Relaxed structures from a DFT study of these cases:
- an O vacancy with added 2 F near the interface of amorphous HfO2 on amorphous SiO2
- an O vacancy near the interface of amorphous HfO2 on amorphous SiO2

They can include metastable forms and reference structures, such as a clean host or a free molecule. Learned potentials proposed many of the starting structures, and made any amorphous part.

A periodic cell (F2Hf40O149Si35), relaxed in r2SCAN:
226
Lattice="11 0 0 0 11 0 0 0 24.3671" pbc="T T T"
O 6.969 3.772 0.058
Hf 3.276 10.787 0.145
Si 7.877 2.42 0.161
Hf 8.03 7.345 0.17
O 1.15 3.192 0.536
O 0.626 8.696 0.473
O 6.841 1.34 0.851
Hf 4.3 7.686 0.907
O 1.537 0.129 1.078
O 9.168 2.839 1.091
Hf 10.551 4.603 1.147
O 6.232 8.008 1.25
Hf 10.65 10.348 1.291
O 9 8.717 1.431
O 8.72 5.814 1.527
Hf 7.141 10.064 1.48
O 3.81 0.987 1.812
O 8.81 0.161 1.889
O 3.481 9.371 1.916
Hf 1.883 1.889 2.043
O 0.668 5.755 2.315
O 4.353 3.711 2.401
Hf 5.484 2.084 2.513
O 3.456 6.789 2.495
O 10.963 1.251 2.553
O 5.855 10.886 2.945
O 0.177 9.106 2.971
Hf 9.152 1.83 3.081
O 7.283 2.953 3.085
O 9.812 4.044 3.263
Hf 7.932 4.914 3.265
Hf 1.665 7.671 3.299
O 7.509 9.125 3.33
Hf 9.334 8.271 3.448
O 1.414 3.243 3.467
Hf 3.734 10.594 3.543
Hf 4.13 5.212 3.674
O 6.087 5.644 3.681
O 2.133 0.722 3.823
O 4.525 1.655 4.222
Hf 0.452 4.908 4.331
O 8.359 0.436 4.403
O 8.416 6.642 4.371
O 10.969 7.061 4.42
O 2.78 8.772 4.525
O 2.251 5.935 4.583
Hf 6.705 10.162 4.83
Hf 1.217 1.926 5.148
O 10.11 2.229 5.176
O 4.724 10.226 5.255
O 4.128 3.975 5.374
O 9.364 9.055 5.364
O 7.691 4.405 5.471
O 6.239 8.252 5.519
O 4.545 6.407 5.573
F 6.416 1.269 5.694
Hf 6.617 6.285 5.706
O 1.437 3.868 5.839
O 0.418 0.107 5.885
O 10.246 5.202 6.034
Hf 9.404 0.228 6.097
Hf 4.607 2.153 6.2
Hf 9.94 7.226 6.24
Hf 4.182 8.428 6.162
O 2.603 1.638 6.621
Hf 9.11 3.534 6.586
Hf 2.883 5.165 6.583
F 7.445 10.394 6.831
O 8.135 6.785 7.074
O 8.479 1.691 7.156
O 0.571 7.953 7.157
O 2.855 9.754 7.404
O 3.262 7.025 7.495
Hf 0.891 9.977 7.463
O 4.963 0.596 7.617
O 6.012 2.961 7.625
O 9.831 10.265 7.849
O 5.161 8.784 7.938
O 0.08 3.013 7.979
O 3.494 3.713 7.975
O 1.353 5.462 8.041
O 5.891 5.794 8.091
Hf 6.787 1.124 8.292
Hf 1.941 2.268 8.509
O 8.846 4.218 8.478
O 0.925 0.505 8.794
Hf 1.794 7.332 8.854
Hf 7.864 6.048 8.962
Hf 4.12 10.352 8.997
Hf 5.168 4.039 9.22
Hf 10.893 4.605 9.202
O 9.873 6.484 9.22
Hf 4.974 7.38 9.344
O 3.39 1.29 9.539
O 0.54 8.911 9.544
O 6.206 10.5 9.616
O 8.504 1.221 9.691
O 3.262 8.495 9.7
O 7.02 7.63 9.798
Hf 10.092 10.917 9.79
O 3.804 5.826 9.932
O 6.051 2.23 10.038
O 6.928 4.676 10.227
O 1.446 3.513 10.272
O 1.112 6.23 10.521
Hf 8.028 2.988 10.646
O 9.146 9.31 10.659
O 9.906 3.736 10.905
Hf 10.467 7.688 10.856
O 4.066 3.663 11.021
Hf 7.129 9.373 11.001
O 10.852 0.896 11.273
O 5.204 8.347 11.291
O 3.973 10.599 11.272
Hf 4.22 1.691 11.418
Hf 2.65 5.068 11.471
O 8.997 6.658 11.83
Hf 0.327 2.645 11.915
Si 4.241 9.306 12.203
O 7.414 10.9 12.198
O 2.414 1.908 12.359
O 7.887 2.463 12.495
O 0.396 7.864 12.553
O 5.474 1.567 12.909
O 1.097 4.365 12.996
O 3.545 5.93 13.008
O 7.302 8.207 12.979
O 2.957 8.711 12.98
Si 7.038 1.194 13.078
Si 8.427 7.032 13.274
O 5.258 9.732 13.427
O 0.374 1.975 13.816
Si 1.886 1.451 13.864
O 1.985 10.875 13.98
O 7.738 5.814 14.075
Si 0.096 7.594 14.107
Si 6.219 8.666 14.163
O 9.705 4.17 14.285
O 9.488 7.751 14.272
Si 2.319 9.362 14.338
Si 4.37 6.045 14.386
O 5.421 7.302 14.446
Si 0.303 4.568 14.454
O 7.425 0.926 14.623
O 5.095 4.604 14.609
O 0.494 6.152 14.677
O 2.854 2.172 14.912
O 0.982 8.672 14.905
Si 8.431 4.773 15.118
O 7.104 9.379 15.314
O 3.408 9.31 15.523
O 7.26 3.818 15.742
O 3.5 6.292 15.749
Si 7.712 10.849 15.77
O 0.748 3.902 15.859
Si 5.641 3.902 15.973
O 9.28 10.928 16.2
O 5.001 2.438 16.289
Si 3.445 2 16.406
O 9.107 5.542 16.367
O 3.126 0.513 16.918
O 0.365 1.435 16.872
Si 3.392 9.936 17.008
O 6.947 0.245 17.129
Si 0.944 2.951 17.15
O 5.083 4.807 17.22
Si 4.206 6.187 17.214
Si 10.05 0.653 17.439
O 2.551 2.929 17.392
O 5.318 7.326 17.496
O 4.837 9.817 17.621
O 2.395 9.081 17.942
Si 8.945 5.737 17.955
O 9.194 1.8 18.232
Si 6.192 10.347 18.218
O 3.071 6.469 18.338
O 7.625 6.536 18.277
O 0.205 3.457 18.509
O 10.214 6.558 18.501
O 7.004 9.008 18.631
O 10.358 10.536 18.573
O 8.744 4.323 18.693
Si 6.435 7.493 18.654
Si 2.591 7.881 19.024
Si 9.71 3.101 19.06
O 5.906 0.24 19.514
O 1.203 7.635 19.748
Si 10.665 7.234 19.891
O 5.88 7.073 20.12
Si 9.845 10.195 20.078
O 3.653 8.391 20.151
O 9.837 8.588 20.238
O 8.364 10.764 20.383
Si 6.969 0.511 20.686
O 9.62 2.898 20.676
O 7.152 2.1 20.779
O 10.457 6.157 21.093
Si 4.676 7.553 21.093
O 10.836 10.929 21.124
Si 8.288 2.889 21.611
O 3.836 6.311 21.692
O 7.721 4.358 21.963
O 6.315 10.967 22.051
O 5.337 8.506 22.248
Si 0.35 0.343 22.591
O 0.892 1.89 22.556
O 1.023 7.476 22.596
O 5.125 4.29 22.665
Si 10.649 6.559 22.659
O 2.521 4.149 22.798
Si 3.792 5.195 22.887
O 1.637 10.272 22.875
O 8.463 2.1 23.034
Si 6.116 9.707 23.01
Si 6.62 4.692 23.12
O 9.403 7.419 23.162
Si 1.925 2.784 23.456
O 6.738 6.224 23.531
Si 1.502 8.694 23.518
O 10.755 5.311 23.699
O 10.336 0.042 23.788
O 7.484 9.307 23.775
O 3.078 1.728 23.879
O 3.094 8.675 23.878
O 3.865 6.011 24.272
O 5.253 10.204 24.319

A periodic cell (F2Hf40O149Si35), relaxed in r2SCAN:
226
Lattice="11 0 0 0 11 0 0 0 24.3671" pbc="T T T"
O 7.042 3.635 0.099
Si 8.022 2.334 0.205
Hf 8.037 7.317 0.215
Hf 3.338 10.752 0.203
O 1.215 3.244 0.579
O 0.864 8.707 0.691
O 7.046 1.215 0.92
Hf 4.344 7.579 0.859
O 9.324 2.739 1.125
Hf 10.579 4.56 1.171
O 6.251 8.028 1.225
O 1.67 0.267 1.308
O 8.707 5.763 1.523
O 9.034 8.662 1.472
Hf 7.269 10.064 1.472
Hf 10.845 10.417 1.491
O 3.541 9.295 1.805
O 4.008 0.897 1.857
O 8.986 0.095 2.065
Hf 2.266 2.105 2.083
O 0.633 5.806 2.298
O 3.428 6.694 2.423
O 4.138 3.376 2.52
Hf 5.652 1.954 2.686
O 5.861 10.802 2.912
O 0.108 1.25 2.993
O 7.374 2.991 2.995
O 0.194 9.109 3.078
Hf 9.219 1.837 3.184
Hf 1.594 7.563 3.191
O 9.798 4.054 3.281
Hf 7.905 4.951 3.264
O 7.514 9.096 3.337
O 1.444 3.377 3.42
Hf 9.336 8.29 3.508
Hf 3.707 10.431 3.46
O 5.989 5.515 3.622
Hf 4.027 5.114 3.653
O 2.542 0.989 3.914
Hf 0.368 4.904 4.37
O 8.35 6.649 4.373
O 10.901 7.026 4.425
O 2.796 8.711 4.356
O 8.182 0.544 4.477
O 2.175 5.936 4.55
O 5.403 1.712 4.624
Hf 6.66 10.098 4.796
Hf 1.146 1.898 5.061
O 4.684 10.197 5.163
O 9.967 2.253 5.279
O 3.942 3.918 5.308
O 9.362 9.08 5.428
O 7.58 4.403 5.506
O 4.446 6.337 5.515
O 6.147 8.2 5.487
Hf 6.514 6.246 5.743
O 1.306 3.826 5.831
O 0.334 0.155 5.927
O 10.129 5.174 6.071
Hf 4.085 8.422 6.102
Hf 9.28 0.316 6.173
Hf 4.546 2.253 6.343
Hf 9.883 7.195 6.266
Hf 2.786 5.179 6.545
O 2.565 1.707 6.579
Hf 8.948 3.529 6.67
F 7.427 10.361 6.676
O 8.156 1.712 7.149
O 8.046 6.848 7.05
O 0.512 7.966 7.127
O 2.742 9.699 7.087
O 5.027 0.575 7.481
O 3.236 7.012 7.495
Hf 0.802 9.988 7.535
O 5.882 3.01 7.716
O 3.42 3.797 7.929
O 5.022 8.945 7.896
O 1.25 5.461 7.954
O 5.824 5.896 8.005
O 10.986 2.942 8.06
O 9.936 10.72 8.073
Hf 1.917 2.299 8.478
Hf 6.595 1.219 8.615
O 8.723 4.287 8.558
O 1.69 0.297 8.764
Hf 1.683 7.302 8.822
Hf 3.735 10.509 8.816
Hf 7.768 6.203 8.956
O 9.808 6.535 9.135
F 7.637 10.293 9.106
Hf 10.83 4.622 9.197
Hf 4.812 7.492 9.229
Hf 5.026 4.143 9.315
O 3.62 1.619 9.42
O 0.435 8.842 9.484
O 3.086 8.6 9.561
O 8.402 1.636 9.736
O 6.86 7.788 9.73
O 3.72 5.873 9.929
O 5.562 10.897 10.032
Hf 9.516 10.977 10.022
O 6.047 2.483 10.175
O 1.444 3.536 10.232
O 6.766 4.931 10.242
O 1.024 6.182 10.459
Hf 7.99 3.336 10.699
Hf 10.402 7.695 10.838
O 9.023 9.169 10.829
O 10.905 0.928 10.937
O 9.948 3.827 10.933
Hf 6.856 9.462 10.952
O 4.016 3.693 11.11
O 4.972 8.415 11.176
Hf 4.277 1.606 11.348
O 3.471 10.653 11.379
Hf 2.58 5.059 11.481
Hf 0.345 2.601 11.829
O 8.957 6.528 11.767
O 7.732 0.058 11.883
Si 4.05 9.375 12.141
O 2.415 1.931 12.325
O 7.937 2.613 12.502
O 0.43 7.828 12.502
O 5.611 1.452 12.786
O 7.244 8.189 12.816
Si 7.203 1.225 12.912
O 1.016 4.343 12.971
O 3.418 5.946 13.028
O 2.989 8.665 13.128
Si 8.382 7.028 13.17
O 5.336 9.789 13.153
O 0.327 1.865 13.694
Si 1.873 1.434 13.802
Si 0.067 7.607 14.046
Si 6.181 8.678 14
O 2.02 10.871 14.026
O 7.672 5.881 14.063
O 9.45 7.786 14.134
O 9.627 4.22 14.283
O 5.326 7.374 14.32
O 7.629 0.821 14.42
Si 0.228 4.59 14.412
Si 4.293 6.103 14.36
Si 2.297 9.36 14.426
O 5.047 4.679 14.595
O 0.434 6.169 14.657
O 2.778 2.186 14.892
O 0.917 8.683 14.898
Si 8.364 4.838 15.109
O 7.076 9.347 15.162
O 3.353 9.314 15.649
O 7.206 3.859 15.715
Si 7.682 10.806 15.651
O 0.669 3.877 15.795
O 3.5 6.382 15.764
Si 5.591 3.966 15.951
O 4.935 2.511 16.251
O 9.172 10.831 16.314
Si 3.393 2.043 16.376
O 9.01 5.616 16.374
O 6.697 0.26 16.844
O 0.277 1.421 16.825
O 3.159 0.559 16.942
Si 0.866 2.939 17.091
Si 3.343 9.982 17.119
O 5.07 4.864 17.217
Si 4.279 6.294 17.192
O 2.467 2.945 17.357
O 5.486 7.363 17.354
Si 10.003 0.626 17.468
O 4.739 9.799 17.847
Si 8.944 5.745 17.976
O 2.315 9.185 18.08
Si 6.173 10.425 18.109
O 9.117 1.768 18.24
O 0.13 3.444 18.449
O 3.225 6.641 18.368
O 7.731 6.64 18.44
O 10.281 6.461 18.52
O 7.085 9.13 18.465
Si 6.506 7.616 18.586
O 10.439 10.592 18.641
O 8.682 4.309 18.661
Si 9.651 3.088 19.032
Si 2.608 7.959 19.115
O 6.076 0.396 19.371
O 1.242 7.545 19.798
Si 10.695 7.182 19.901
O 5.859 7.276 20.03
Si 9.917 10.174 20.124
O 9.885 8.56 20.201
O 3.588 8.452 20.325
O 8.446 10.762 20.416
Si 7.039 0.504 20.643
O 9.641 2.893 20.654
O 7.193 2.079 20.885
O 10.472 6.144 21.133
Si 4.701 7.573 21.117
O 10.882 10.83 21.254
O 3.962 6.229 21.648
Si 8.366 2.86 21.662
O 6.303 10.837 21.905
O 7.809 4.325 22.049
O 5.415 8.397 22.34
O 0.947 1.839 22.637
Si 0.389 0.299 22.709
O 2.577 4.082 22.75
O 5.198 4.19 22.691
Si 10.628 6.549 22.697
O 0.978 7.502 22.706
Si 3.866 5.112 22.841
Si 6.158 9.687 22.998
O 1.698 10.263 23.026
O 8.607 2.052 23.066
Si 6.678 4.597 23.194
O 9.373 7.407 23.172
Si 1.961 2.78 23.51
Si 1.576 8.659 23.625
O 10.741 5.292 23.726
O 6.745 6.116 23.659
O 3.187 8.595 23.829
O 7.527 9.331 23.795
O 10.432 10.997 23.95
O 3.107 1.781 24.075
O 3.889 5.906 24.238
O 5.286 10.294 24.239

A periodic cell (F2Hf40O149Si35), relaxed in r2SCAN:
226
Lattice="11 0 0 0 11 0 0 0 24.3671" pbc="T T T"
O 7.051 3.688 0.065
Si 8.008 2.373 0.181
Hf 8.048 7.339 0.167
Hf 3.333 10.756 0.229
O 1.209 3.263 0.576
O 0.825 8.732 0.593
O 7.037 1.255 0.91
Hf 4.335 7.587 0.896
O 9.311 2.792 1.098
Hf 10.605 4.603 1.175
O 6.246 8.006 1.182
O 1.657 0.26 1.285
O 9.068 8.724 1.384
Hf 7.273 10.089 1.429
Hf 10.829 10.397 1.407
O 8.722 5.856 1.561
O 4.005 0.891 1.879
O 3.482 9.285 1.869
O 8.999 0.129 2.006
Hf 2.244 2.095 2.074
O 0.666 5.843 2.302
O 4.162 3.382 2.529
O 3.453 6.699 2.479
Hf 5.653 1.962 2.714
O 0.145 1.359 2.92
O 5.866 10.783 2.913
O 7.379 3.008 2.999
O 0.207 9.107 3.019
Hf 9.232 1.871 3.118
Hf 1.645 7.604 3.243
O 7.509 9.031 3.225
O 9.824 4.092 3.256
Hf 7.913 4.965 3.286
O 1.506 3.427 3.426
Hf 9.348 8.236 3.389
Hf 3.736 10.448 3.504
Hf 4.028 5.088 3.691
O 5.993 5.495 3.673
O 2.542 0.988 3.916
O 8.148 0.551 4.38
Hf 0.387 4.952 4.369
O 8.372 6.651 4.393
O 10.917 7.067 4.404
O 2.789 8.746 4.464
O 5.336 1.707 4.632
O 2.193 5.962 4.596
Hf 6.715 10.013 4.735
Hf 1.145 1.95 5.01
O 9.989 2.269 5.215
O 4.746 10.165 5.193
O 3.919 3.894 5.339
O 9.237 9.099 5.266
O 7.647 4.405 5.508
O 6.174 8.151 5.492
O 4.471 6.312 5.584
O 0.325 0.132 5.704
O 1.299 3.85 5.841
Hf 6.535 6.191 5.792
Hf 9.273 0.305 6.038
O 10.155 5.247 6.057
Hf 9.83 7.26 6.208
Hf 4.15 8.4 6.16
Hf 4.501 2.211 6.386
O 2.476 1.649 6.612
Hf 2.786 5.166 6.592
F 7.326 10.478 6.636
Hf 9.057 3.539 6.679
O 8.277 1.708 7.133
O 8.064 6.839 7.088
O 0.483 8.01 7.079
O 2.794 9.747 7.28
Hf 0.826 10.052 7.301
O 5.008 0.564 7.548
O 3.203 7.033 7.493
O 5.931 2.96 7.652
O 9.821 10.326 7.714
O 3.439 3.72 7.943
O 10.929 3.063 7.991
O 1.263 5.49 7.999
O 5.86 5.846 8.037
O 5.1 8.851 7.953
Hf 6.71 1.123 8.521
Hf 1.794 2.274 8.475
O 8.755 4.282 8.554
O 0.861 0.498 8.698
Hf 1.656 7.385 8.783
Hf 7.814 6.146 8.993
Hf 3.918 10.374 8.963
F 7.806 10.219 9.078
Hf 10.825 4.663 9.242
O 9.834 6.548 9.219
Hf 5.101 4.102 9.269
Hf 4.884 7.425 9.347
O 3.323 1.32 9.439
O 0.429 8.94 9.495
O 3.142 8.506 9.646
O 8.506 1.474 9.724
Hf 9.915 10.871 9.72
O 6.927 7.704 9.806
O 3.829 5.802 9.944
O 5.701 10.807 9.955
O 6.021 2.356 10.082
O 1.393 3.524 10.228
O 6.829 4.808 10.246
O 1.095 6.243 10.47
Hf 8.013 3.161 10.689
Hf 10.441 7.739 10.893
O 9.175 9.325 10.867
Hf 7.045 9.491 10.932
O 3.98 3.608 10.996
O 9.912 3.809 10.959
O 10.809 0.905 11.104
O 5.091 8.438 11.242
Hf 4.227 1.593 11.329
O 3.575 10.585 11.35
Hf 2.599 5.04 11.454
O 8.98 6.632 11.808
Hf 0.316 2.584 11.876
O 7.458 10.977 12.14
Si 4.114 9.339 12.207
O 2.4 1.899 12.315
O 7.834 2.557 12.517
O 0.441 7.839 12.557
O 5.45 1.539 12.852
O 7.271 8.243 12.885
Si 7.03 1.242 13.041
O 1.055 4.351 12.969
O 3.498 5.905 12.979
O 2.972 8.624 13.103
Si 8.398 7.076 13.229
O 5.229 9.79 13.348
Si 1.895 1.418 13.815
O 0.361 1.89 13.756
O 2.038 10.849 14.004
O 7.715 5.88 14.076
Si 0.082 7.608 14.102
Si 6.184 8.701 14.067
O 9.471 7.801 14.212
O 9.663 4.199 14.267
Si 4.344 6.076 14.337
O 5.382 7.342 14.342
Si 0.264 4.581 14.415
Si 2.32 9.338 14.416
O 7.438 0.946 14.578
O 5.087 4.648 14.581
O 0.455 6.158 14.676
O 2.83 2.167 14.88
O 0.949 8.677 14.941
Si 8.406 4.822 15.104
O 7.07 9.389 15.233
O 3.386 9.297 15.629
O 7.242 3.858 15.723
O 3.512 6.346 15.722
Si 7.649 10.856 15.726
O 0.709 3.874 15.801
Si 5.625 3.947 15.945
O 4.981 2.488 16.25
O 9.185 10.896 16.272
Si 3.436 2.026 16.367
O 9.077 5.577 16.369
O 0.319 1.418 16.839
O 3.181 0.544 16.927
O 6.76 0.261 17.006
Si 0.912 2.936 17.094
Si 3.36 9.966 17.095
O 5.076 4.847 17.199
Si 4.264 6.264 17.165
O 2.516 2.935 17.347
O 5.45 7.348 17.369
Si 10.02 0.642 17.453
O 4.747 9.778 17.835
Si 8.966 5.737 17.964
O 2.316 9.167 18.038
O 9.16 1.787 18.244
Si 6.164 10.379 18.198
O 3.183 6.602 18.322
O 7.705 6.591 18.372
O 0.186 3.45 18.456
O 10.272 6.503 18.509
O 7.06 9.074 18.547
Si 6.486 7.557 18.595
O 10.406 10.571 18.613
O 8.736 4.317 18.687
Si 9.708 3.096 19.041
Si 2.606 7.939 19.069
O 6.004 0.307 19.486
O 1.247 7.558 19.785
Si 10.7 7.199 19.896
O 5.858 7.171 20.039
Si 9.912 10.184 20.112
O 9.895 8.573 20.222
O 3.614 8.435 20.254
O 8.437 10.755 20.433
Si 7.042 0.517 20.683
O 9.693 2.893 20.663
O 7.232 2.101 20.818
O 10.484 6.148 21.12
Si 4.703 7.577 21.095
O 10.907 10.869 21.201
Si 8.389 2.87 21.632
O 3.935 6.279 21.69
O 7.827 4.337 22
O 6.342 10.959 22.018
O 5.412 8.482 22.261
O 0.99 1.863 22.609
Si 0.425 0.324 22.655
O 5.211 4.225 22.653
Si 10.657 6.572 22.677
O 1.026 7.501 22.653
O 2.596 4.106 22.774
Si 3.88 5.139 22.858
O 8.589 2.067 23.047
Si 6.148 9.721 23.002
O 1.734 10.283 22.973
Si 6.698 4.628 23.139
O 9.412 7.445 23.15
Si 1.975 2.799 23.517
O 6.786 6.155 23.567
Si 1.596 8.679 23.567
O 10.757 5.33 23.728
O 3.198 8.614 23.849
O 7.524 9.336 23.773
O 10.452 0.032 23.885
O 3.106 1.796 24.112
O 3.93 5.911 24.27
O 5.292 10.274 24.286

A periodic cell (F2Hf40O149Si35, charge +1, net moment 1 μB), relaxed in r2SCAN:
226
Lattice="11 0 0 0 11 0 0 0 24.3671" pbc="T T T"
O 7.034 3.673 0.071
Hf 8.021 7.341 0.141
Si 8.001 2.364 0.174
Hf 3.294 10.743 0.243
O 0.791 8.688 0.539
O 1.185 3.267 0.629
O 7.043 1.24 0.916
Hf 4.314 7.575 0.903
O 9.301 2.789 1.098
Hf 10.558 4.618 1.149
O 6.222 8.011 1.191
O 1.598 0.248 1.3
Hf 10.796 10.317 1.332
O 9.057 8.712 1.377
Hf 7.264 10.088 1.428
O 8.703 5.84 1.536
O 3.962 0.874 1.906
O 3.431 9.264 1.887
O 9.024 0.116 2.011
Hf 2.208 2.073 2.109
O 0.638 5.815 2.329
O 4.134 3.368 2.535
O 3.427 6.684 2.497
Hf 5.635 1.957 2.709
O 5.851 10.783 2.913
O 0.172 1.46 2.98
O 7.37 2.99 3.003
O 0.209 9.084 2.995
Hf 9.226 1.865 3.114
O 7.508 9.038 3.225
O 9.804 4.085 3.256
Hf 7.882 4.958 3.26
Hf 1.655 7.612 3.274
Hf 9.34 8.233 3.39
Hf 3.73 10.431 3.512
O 1.571 3.439 3.588
Hf 3.997 5.067 3.692
O 5.965 5.475 3.672
O 2.51 0.937 3.936
Hf 0.336 4.978 4.341
O 8.148 0.544 4.387
O 8.359 6.638 4.362
O 10.912 7.079 4.415
O 2.792 8.738 4.498
O 5.319 1.725 4.63
O 2.172 5.947 4.64
Hf 6.713 10.02 4.733
Hf 1.102 1.86 5.03
O 9.976 2.253 5.234
O 4.745 10.181 5.207
O 9.229 9.082 5.273
O 3.881 3.905 5.364
O 7.633 4.406 5.494
O 6.177 8.162 5.499
O 4.47 6.331 5.592
O 0.305 0.078 5.722
Hf 6.54 6.199 5.783
O 1.273 3.833 5.882
O 10.159 5.242 6.037
Hf 9.255 0.285 6.061
Hf 9.849 7.276 6.223
Hf 4.169 8.43 6.186
Hf 4.501 2.212 6.394
O 2.475 1.647 6.614
Hf 2.85 5.232 6.624
F 7.32 10.472 6.638
Hf 9.026 3.539 6.66
O 8.074 6.83 7.074
O 0.507 8.014 7.079
O 8.279 1.705 7.151
O 2.786 9.753 7.324
Hf 0.814 10.049 7.366
O 3.267 7.05 7.542
O 5.011 0.579 7.565
O 5.935 2.975 7.653
O 9.801 10.301 7.735
O 0.012 3.15 7.824
O 3.448 3.734 7.95
O 1.288 5.524 7.96
O 5.876 5.855 8.033
O 5.119 8.88 7.976
Hf 6.702 1.146 8.543
Hf 1.835 2.275 8.494
O 8.8 4.289 8.541
O 0.791 0.567 8.704
Hf 1.682 7.402 8.796
Hf 7.832 6.162 8.991
Hf 3.938 10.366 9.001
F 7.79 10.259 9.096
Hf 10.846 4.697 9.22
O 9.861 6.572 9.178
Hf 5.112 4.115 9.281
O 3.323 1.312 9.445
Hf 4.904 7.426 9.352
O 0.465 8.96 9.483
O 8.517 1.515 9.726
O 3.16 8.504 9.674
Hf 9.883 10.917 9.739
O 6.95 7.724 9.791
O 3.849 5.804 9.955
O 5.703 10.847 9.993
O 6.031 2.382 10.095
O 1.384 3.518 10.19
O 6.849 4.826 10.239
O 1.097 6.229 10.44
Hf 8.029 3.19 10.711
O 9.935 3.827 10.931
Hf 10.447 7.758 10.879
O 9.181 9.334 10.854
O 3.977 3.605 10.995
Hf 7.048 9.501 10.955
O 10.794 0.905 11.137
O 5.109 8.445 11.233
Hf 4.245 1.591 11.344
O 3.58 10.584 11.35
Hf 2.611 5.043 11.471
O 8.978 6.638 11.756
Hf 0.326 2.59 11.881
O 7.499 10.999 12.132
Si 4.126 9.337 12.207
O 2.404 1.903 12.307
O 7.853 2.575 12.529
O 0.459 7.814 12.53
O 5.474 1.542 12.85
O 7.283 8.243 12.868
Si 7.057 1.25 13.049
O 1.072 4.358 12.96
O 3.516 5.913 12.974
O 2.986 8.623 13.1
Si 8.405 7.062 13.192
O 5.257 9.791 13.33
Si 1.907 1.422 13.816
O 0.375 1.905 13.757
O 7.723 5.859 14.023
O 2.05 10.851 13.984
Si 0.096 7.6 14.082
Si 6.204 8.7 14.064
O 9.483 7.781 14.171
O 9.682 4.207 14.26
Si 4.36 6.078 14.339
O 5.401 7.342 14.335
Si 0.282 4.583 14.419
Si 2.326 9.342 14.409
O 7.452 0.945 14.582
O 5.096 4.646 14.571
O 0.48 6.16 14.67
O 2.847 2.168 14.873
O 0.946 8.686 14.912
Si 8.41 4.825 15.083
O 7.094 9.386 15.222
O 3.389 9.296 15.62
O 7.252 3.854 15.7
O 3.526 6.349 15.718
Si 7.67 10.851 15.728
O 0.724 3.877 15.802
Si 5.636 3.942 15.936
O 4.998 2.479 16.238
O 9.052 5.611 16.342
O 9.209 10.896 16.257
Si 3.452 2.022 16.363
O 0.338 1.419 16.834
O 3.19 0.54 16.918
O 6.784 0.244 17.012
Si 0.931 2.935 17.097
Si 3.368 9.962 17.09
O 5.086 4.84 17.188
Si 4.272 6.256 17.165
O 2.535 2.936 17.341
Si 10.039 0.64 17.444
O 5.456 7.34 17.378
O 4.758 9.773 17.821
Si 8.961 5.742 17.944
O 2.325 9.16 18.031
O 9.178 1.78 18.241
Si 6.174 10.366 18.199
O 3.185 6.59 18.318
O 7.702 6.574 18.399
O 0.204 3.445 18.46
O 10.268 6.512 18.48
O 8.751 4.309 18.646
Si 6.485 7.544 18.611
O 7.061 9.06 18.565
O 10.413 10.56 18.598
Si 9.719 3.096 19.03
Si 2.604 7.928 19.06
O 6.007 0.298 19.485
O 1.241 7.548 19.768
Si 10.692 7.199 19.871
O 5.849 7.158 20.054
Si 9.916 10.184 20.096
O 9.897 8.574 20.218
O 3.602 8.421 20.256
O 8.447 10.761 20.437
Si 7.044 0.513 20.681
O 9.684 2.907 20.656
O 7.225 2.098 20.818
O 10.46 6.144 21.093
Si 4.689 7.567 21.1
O 10.926 10.878 21.173
Si 8.382 2.872 21.623
O 3.921 6.275 21.712
O 7.811 4.333 22.007
O 6.342 10.958 22.019
O 5.391 8.479 22.27
Si 0.417 0.323 22.635
O 0.968 1.866 22.645
Si 10.645 6.568 22.646
O 1.019 7.493 22.607
O 5.188 4.21 22.668
O 2.574 4.103 22.813
Si 3.864 5.13 22.873
O 8.588 2.07 23.043
Si 6.118 9.727 23.001
O 1.728 10.282 22.973
Si 6.678 4.612 23.142
O 9.402 7.434 23.145
Si 1.589 8.662 23.527
Si 1.948 2.802 23.558
O 6.761 6.14 23.577
O 10.756 5.331 23.708
O 7.494 9.337 23.782
O 10.421 10.998 23.841
O 3.182 8.604 23.855
O 3.069 1.795 24.168
O 3.92 5.899 24.291
O 5.256 10.285 24.284
